We ran r²SCAN on the (112) face of tetragonal K4CdSF4 (space group I4/mmm, no. 139) (remark: perhaps lowered by a distortion) and found that its surface energy per unit area is 0.27 J m⁻².
When the (001) face of tetragonal BaMn2SbP (space group I4mm, no. 107) is calculated with r²SCAN, the surface energy per unit area is 0.61 J m⁻².
We ran r²SCAN on the (105) face of tetragonal Be13C5N2 (space group I-4m2, no. 119) and found that its surface energy per unit area is 1.66 J m⁻².
When the (20-1) face of monoclinic V6SiC3 (space group P21/m, no. 11) is calculated with r²SCAN, the surface energy per unit area is 2.32 J m⁻².
We ran r²SCAN on the (101) face of orthorhombic Co9Si (space group Imma, no. 74) and found that its surface energy per unit area is 2.29 J m⁻².
We ran r²SCAN on the (10-10) surface of Hf2Nb2Mn6GaAl (space group P3m1) and found that its surface energy per unit area is 2.22 J m⁻².
We ran r2SCAN+rVV10 on the (001) face of triclinic Tl4Sb4TeS7 (space group P1, no. 1) and found that its surface energy per unit area is 0.34 J m⁻².
When the (11-20) surface of Bi2UO6 (space group P-3m1) is calculated with r²SCAN, the surface energy per unit area is 0.61 J m⁻².
We ran r2SCAN+rVV10 on the (11-22) face of hexagonal MgMnCo3Ge (space group P63mc, no. 186) and found that its surface energy per unit area is 2.09 J m⁻².
When the (131) surface of FeCoB (space group Fmmm) is calculated with GGA-PBEsol, the surface energy per unit area is 3.02 J m⁻².
We ran r²SCAN on the (211) surface of LiCa4B3N6 (space group Im-3m) (remark: may be polar) and found that its surface energy per unit area is 1.47 J m⁻².
When the (112) face of tetragonal Na8TiO6 (space group I-4, no. 82) is calculated with r²SCAN (remark: perhaps lowered by a distortion), the surface energy per unit area is 0.51 J m⁻².
We ran r²SCAN on the (100) face of orthorhombic Cs3PdPb4 (space group Pmmn, no. 59) and found that its surface energy per unit area is 0.24 J m⁻².
When the (110) face of tetragonal ReMn2GeC (space group P4/mmm, no. 123) is calculated with r²SCAN (remark: perhaps lowered by a distortion), the surface energy per unit area is 1.35 J m⁻².
When the (11-20) surface of MnRu2Al3 (space group P-3m1) is calculated with r²SCAN, the surface energy per unit area is 2.15 J m⁻².
When the (10-12) face of hexagonal Ti2Mn3Al (space group P63/mmc, no. 194) (no spin) is calculated with GGA-PBEsol, the surface energy per unit area is 2.91 J m⁻².
We ran r²SCAN on the (02-21) face of rhombohedral Fe8Si (space group R-3, no. 148) and found that its surface energy per unit area is 2.57 J m⁻².
We ran r2SCAN+U on the (0001) face of rhombohedral Ni2FeSbO6 (space group R3, no. 146) (remark: may be polar) and found that its surface energy per unit area is 1.24 J m⁻².
When the (10-11) face of hexagonal Ti3SiC2 (space group P63/mmc, no. 194) is calculated with r²SCAN, the surface energy per unit area is 2.32 J m⁻².
When the (01-18) face of rhombohedral MgBe12C5N2 (space group R-3m, no. 166) is calculated with r²SCAN, the surface energy per unit area is 1.41 J m⁻².
When the (107) face of tetragonal Ba3Mn2Cu4As2Te4 (space group I4/mmm, no. 139) is calculated with r2SCAN+rVV10, the surface energy per unit area is 0.58 J m⁻².
We ran r2SCAN+rVV10 on the (112) face of tetragonal K2CuTiO4 (space group P-4n2, no. 118) and found that its surface energy per unit area is 0.49 J m⁻².
When the (11-20) face of rhombohedral TiMnH (space group R3, no. 146) is calculated with r²SCAN, the surface energy per unit area is 1.53 J m⁻².
We ran r²SCAN on the (11-20) face of trigonal ZnGaAlAs2S (space group P3m1, no. 156) and found that its surface energy per unit area is 0.67 J m⁻².
We ran r²SCAN on the (113) face of tetragonal Ti2CrAl5 (space group P4/mmm, no. 123) and found that its surface energy per unit area is 1.70 J m⁻².
When the (211) face of cubic perovskite CsGeI3 is calculated with r²SCAN, the surface energy per unit area is 0.09 J m⁻².
When the (100) surface of As2Se3 (space group C2/m) is calculated with r2SCAN+D4, the surface energy per unit area is 0.17 J m⁻².
When the (103) face of chalcopyrite ZnGeSb2 is calculated with r2SCAN+D4 (remark: may be polar), the surface energy per unit area is 0.74 J m⁻².
When the (10-1) face of monoclinic CsEu2F7 (space group C2/m, no. 12) is calculated with r2SCAN+rVV10 (remark: perhaps lowered by a distortion), the surface energy per unit area is 0.48 J m⁻².
We ran r²SCAN on the (201) face of tetragonal Hf8N5 (space group P-4m2, no. 115) and found that its surface energy per unit area is 2.20 J m⁻².
When the (10-2) surface of α-LiAlH4 (space group P21/c) is calculated with r²SCAN, the surface energy per unit area is 0.19 J m⁻².
When the (101) surface of perovskite NaSbO3 (space group Pnma) is calculated with r²SCAN (remark: may be polar), the surface energy per unit area is 1.56 J m⁻².